Computed values

Task: estimate the r²SCAN+rVV10 result for CaO₄ (space group P2/m, #10).
Answer: EFG tensor eigenvalue V_zz for Ca 2.46 ×10²¹ V/m², electric field gradient asymmetry η at the calcium nucleus 0.25, modulus of the calcium nuclear quadrupole coupling e²Qq/h 2.42 MHz and Ca NQR frequency ν_NQR (highest line) 0.516 MHz

Q: What does r²SCAN give for Ho5Rh3 (space group P63/mcm)?
A: The EFG tensor eigenvalue V_zz for Rh is -7.60 ×10²¹ V/m² and the electric field gradient asymmetry η at the rhodium nucleus is 0.10.